Computed values

* hexagonal perovskite barium nickel trioxide, point defect $\mathrm{Cd_{Ni}}$, 1/6 substitution: r2SCAN meta-GGA a-axis lattice constant 5.674 angstrom, lattice parameter c 4.944 angstrom, ⟨d$_{NN}$⟩ (dopant site, 6-fold coordination) 2.147 angstrom, relative change in mean atomic volume 4.338 %
* Ta2WSi2 (P4/mbm), (101) surface, 12.4 Å film: optB88-vdW (remark: doubtful: it includes the strain energy of another functional's geometry) surface energy σ 2.43 J m⁻²
* Pd1 Pt4 Zn5 (P4/mmm): r2SCAN meta-GGA a-axis lattice constant 2.859 angstrom, lattice parameter c 17.26 angstrom, mass per unit volume 14.29 g/cm^3, mean NN distance 2.655 angstrom, minimum interatomic distance 2.643 angstrom
* Ni1 Ti2 Zn5 (I4/mmm), neutral point defect $\mathrm{Ni_{Ti}}$, supercell of 32 atoms: DFT-LDA density of states within about 0.4 eV of the Fermi energy 0.674 states/eV per atom, total spin magnetic moment of the cell 0.000 μ_B, highest spin magnetic moment among all atomic sites 0.000 μ_B